compound & symmetry & case & functional & remark & EA [eV] & experiment \\
\hline
CdZnO$_{2}$(010) surface & Pna2$_{1}$ & outermost layer O, subsurface CdZn, from the bulk band edges & hybrid DFT (HSE06) & - & 5.10 & - \\
Ba3Ti4O9 & C2 & (100) surface, ending in BaO over O, from the bulk band edges & r2SCAN+U & The ionisation energy lies outside the usual range, so it may be wrong & 0.57 & - \\
Hf7ZrO16 & P-1 & (001) surface, ending in 2 O over HfZr, from the bulk band edges & hybrid DFT (HSE06) & - & 1.99 & - \\
Ga$_{3}$AlP$_{4}$(110) surface & I$\bar{4}$2m & outermost layer Ga$_{2}$P$_{2}$, subsurface GaAlP$_{2}$, from the bulk band edges & hybrid DFT (HSE06) & - & 3.62 & - \\
La$_{2}$AgP$_{2}$O(010) surface & C2/m & outermost layer La$_{2}$AgP$_{2}$O, subsurface La$_{2}$AgP$_{2}$O, from the bulk band edges & DFT (r2SCAN) & - & 3.06 & - \\
BaNi$_{2}$S$_{4}$(001) surface & P2$_{1}$/m & outermost layer half a plane of BaS, subsurface S, from the bulk band edges & hybrid DFT (HSE06) & - & 3.20 & - \\
stannite-type silver zinc tin sulfide(101) surface & - & outermost layer S, subsurface Sn, from the bulk band edges & DFT (r2SCAN) & - & 5.34 & - \\
6H-zinc selenide(10$\bar{1}$0) surface & P6$_{3}$mc & outermost layer ZnSe, subsurface ZnSe, from the bulk band edges & hybrid DFT (HSE06) & - & 4.12 & ZnSe (F-43m): electron affinity 4.09 eV (approximate value) \\
Gd$_{3}$NbO$_{7}$($\bar{1}$12) surface & P$\bar{1}$ & outermost layer O, subsurface O and O, from the bulk band edges & DFT (r2SCAN) & - & 3.13 & - \\
In$_{7}$GaO$_{12}$(110) surface & C2/c & outermost layer InO$_{2}$, subsurface Ga$_{2}$O$_{2}$, from the bulk band edges & DFT (r2SCAN) & - & 5.01 & - \\
Ba$_{3}$Al$_{2}$As$_{4}$(011) surface & Pnma & outermost layer Ba, subsurface As, from the bulk band edges & hybrid DFT (HSE06) & - & 2.17 & - \\
La$_{2}$MoN$_{4}$(001) surface & P2$_{1}$/c & outermost layer LaN, subsurface N, from the bulk band edges & hybrid DFT (HSE06) & - & 1.13 & - \\